Calculated properties

Calculations on MoNi2Si2 [P4/mbm] with DFT (PBEsol) yield a density of states within about 0.2 eV of the Fermi level of 0.154 states/eV per atom, a shear modulus (Hill average) of 119.4 GPa, a Young's modulus (Hill average) of 305.7 GPa, an elastic constant C11 of 420.9 GPa, an elastic constant C12 of 141.7 GPa and an elastic constant C13 of 142.5 GPa.
With HSE12s, we obtain for intermetallic Ta₂Pt [I4/mmm, No. 139] a density of states within about 0.2 eV of the Fermi level of 0.824 states/eV per atom and a mean Fermi velocity of 4.412 10⁵ m/s.
Calculations on KMgRhCl6 [P312] with GW (G0W0@HSE06) yield a computed smallest direct gap of 5.052 eV.
With PET-OMat-S (machine-learned potential), we obtain for MgZnO2 [P4/nmm] (-2% biaxial strain in the (001) plane) an energy relative to the unstrained cell of 6.259 meV/atom and a mean in-plane stress, positive in tension of -5.346 GPa.
Calculations on NaInGeF₆ [P312, No. 149] with DFT (PBEsol) yield a hole mass (harmonic mean over directions) of 1.353 m_e, a shear modulus (Hill average) of 7.83 GPa, a Young's modulus (Hill average) of 21.28 GPa, an elastic constant C11 of 43.68 GPa, an elastic constant C12 of 29.04 GPa and an elastic constant C13 of 17.17 GPa.
With HSE06 hybrid DFT, we obtain for magnesium mercury zinc telluride (Mg₂HgZn₂Te₅) [I4̄m2, No. 119] (at 1.5 gigapascals) a computed smallest direct gap of 1.962 eV.
With r2SCAN meta-GGA, we obtain for HgZnGe2Bi4 [I-4] a lowest optical phonon at the zone centre (negative if imaginary) of 12.87 cm⁻¹.
With r2SCAN meta-GGA, we obtain for cesium rubidium silver phosphide (Cs₃RbAg₂P₂) [Pm, No. 6] a formation energy of -0.42 eV per atom.
Calculations on CsScSeTe [R3m, No. 160] with r2SCAN meta-GGA (remark: without LO-TO splitting) yield a highest zone-center phonon of 251 cm⁻¹.
Calculations on AlBN₂ [P3m1, No. 156] ((0001) plane strained biaxially by -1%) with DFT (PBEsol) yield a lowest optical phonon at the zone centre (negative if imaginary) of 300.6 cm⁻¹, a mean lattice thermal conductivity at 300 K of 50.84 W/(m K), a lattice thermal conductivity across the c axis at 300 K of 46.85 W/(m K), a lattice thermal conductivity along the c axis at 300 K of 58.82 W/(m K) and a mean lattice thermal conductivity at 300 K with a single isotope of each element of 51.53 W/(m K).
Calculations on intermetallic SrRhGa [P4/nmm, No. 129] with AM05 yield a density of states within about 0.2 eV of the Fermi level of 0.316 states/eV per atom.
Calculations on Ag₂SnGeBr₆ [R3, No. 146] with PET-MAD-S 1.6+D3(BJ) (machine-learned potential) yield a volume of 31.0 Å³ per atom.
With r2SCAN meta-GGA, we obtain for intermetallic PtTiCuAl [P4₂/mmc, No. 131] a density of states within about 0.2 eV of the Fermi level of 0.424 states/eV per atom, a spin polarisation near the Fermi level of 20.98 % and a largest spin moment on one atom of 0.678 μB.
Calculations on potassium lithium copper phosphide (KLi₂Cu₃P₂) [R3̄m, No. 166] with r2SCAN meta-GGA yield a volume of 17.5 Å³ per atom.
With HISS, we obtain for AuTe2S [Cm] a density of states within about 0.2 eV of the Fermi level of 0.166 states/eV per atom and a mean Fermi velocity of 9.334 10⁵ m/s.
With PET-MAD-S 1.6 (machine-learned potential), we obtain for gold aluminum selenide (AuAlSe₂) [P4₂/m, No. 84] a volume of 28.8 Å³ per atom.
Calculations on Hf₂TaSe₄Te₂ [C2/m, No. 12] with rev-vdW-DF2 (remark: doubtful) yield a density of states within about 0.2 eV of the Fermi level of 0.379 states/eV per atom.
With DFT (PBEsol), we obtain for strontium titanium aluminum oxide (Sr₃TiAl₂O₉) [P3̄m1, No. 164] ((0001) plane strained biaxially by -0.5%) a lowest optical phonon at the zone centre (negative if imaginary) of 126.1 cm⁻¹.
Calculations on rubidium gallium oxide (RbGaO₂) [I4̄2d, No. 122] with N12 yield a formation energy of -1.83 eV per atom.
With AM05, we obtain for intermetallic Sc₂RuNi [P4/mmm, No. 123] (at 10 gigapascals) (remark: doubtful) a mean Fermi velocity of 3.958 10⁵ m/s.
Calculations on intermetallic CaYPd₄Ga₂ [P6̄m2, No. 187] with r2SCAN meta-GGA yield a phonon-limited resistivity at 300 K of 15.5 μΩ cm.
Calculations on Ti2SiGe3 [P3m1] with DFT (PBEsol) (remark: without LO-TO splitting) yield a highest zone-center phonon of 361 cm⁻¹.
Calculations on Sn2O [P-3m1] with PET-MAD-S 1.6 (machine-learned potential) yield a volume of 20.4 Å³ per atom.
Calculations on titanium tin sulfide (TiSn₂S₆) [C2/m, No. 12] with rVV10 yield a shear modulus (Hill average) of 19.78 GPa, a Young's modulus (Hill average) of 50.24 GPa and a Poisson's ratio (Hill average) of 0.270.